| Formula | Space group | Theory | Share of polar phonons in the pure crystal's scattering of holes at 900 K [%] | Ratio of the best axis's peak power factor with holes at 900 K by AMSET to the worst axis's at that doping | Peak power factor with holes at 900 K by AMSET along the best axis [μW/(cm K²)] | Conductivity with 10¹⁹ holes per cm³ at 900 K by AMSET [S/cm] | Mobility with 10¹⁹ holes per cm³ at 900 K by AMSET [cm²/(V s)] |
|---|---|---|---|---|---|---|---|
| TiGe₂O₆ | C2/c, no. 15 | AMSET without the carriers' screening of phonons (r2SCAN's bands fitted to HSE06's, with spin-orbit coupling) | 99 | 1.8 | 2.3 | 0.00 | 0.0 |
| MgMoN2 | P63/mmc | AMSET without the carriers' screening of phonons (r2SCAN's bands fitted to HSE06's, with spin-orbit coupling) | 99 | 2.7 | 19.8 | 71 | 44 |
| La2HgS4 | C2/m | AMSET without the carriers' screening of phonons (r2SCAN's bands fitted to HSE06's, with spin-orbit coupling) | 93 | 2.7 | 2.2 | 1 | 0.0 |
| AgZn3InS5 | P1 | AMSET without the carriers' screening of phonons (r2SCAN's bands fitted to HSE06's, with spin-orbit coupling) | 94 | 2.3 | 6.3 | 3 | 2 |
| Mg3ZnTe4 | P-43m | AMSET without the carriers' screening of phonons (r2SCAN's bands fitted to HSE06's, with spin-orbit coupling) | 91 | 1.0 | 11.7 | 9 | 6 |
| wurtzite MgTe | P63mc | AMSET without the carriers' screening of phonons (r2SCAN's bands fitted to HSE06's, with spin-orbit coupling) | 91 | 1.0 | 9.3 | 7 | 4 |
| Ag2InAlSe4 | I-4 | AMSET without the carriers' screening of phonons (r2SCAN's bands fitted to HSE06's, with spin-orbit coupling) | 89 | 1.0 | 9.4 | 5 | 3 |
| SrP | P6̄2m, no. 189 | AMSET without the carriers' screening of phonons (r2SCAN's bands fitted to HSE06's, with spin-orbit coupling) | 97 | 1.9 | 8.4 | 9 | 5 |
| ordered AgIn₀.₅Ga₀.₅S₂ | I4̄, no. 82 | AMSET without the carriers' screening of phonons (r2SCAN's bands fitted to HSE06's, with spin-orbit coupling) | 88 | 1.2 | 10.3 | 4 | 3 |
| YMoB₄ | Pbam, no. 55 | AMSET without the carriers' screening of phonons (r2SCAN's bands fitted to HSE06's, with spin-orbit coupling) | 84 | 9.0 | 181.9 | 236 | 67 |
| Al₂SiTe | I4̄2d, no. 122 | AMSET without the carriers' screening of phonons (r2SCAN's bands fitted to HSE06's, with spin-orbit coupling) | 84 | 1.1 | 44.2 | 43 | 27 |
| CaMgGe2O6 | C2/c | AMSET without the carriers' screening of phonons (r2SCAN's bands fitted to HSE06's, with spin-orbit coupling) | 98 | 4.6 | 2.1 | 0.00 | 0.0 |
| Sc₃GaO₆ | R3̄, no. 148 | AMSET without the carriers' screening of phonons (r2SCAN's bands fitted to HSE06's, with spin-orbit coupling) | 94 | 1.8 | 3.4 | 1 | 0.0 |
| BaMg₂Sb₂ | P3̄m1, no. 164 | AMSET without the carriers' screening of phonons (r2SCAN's bands fitted to HSE06's, with spin-orbit coupling) | 95 | 1.1 | 12.1 | 27 | 17 |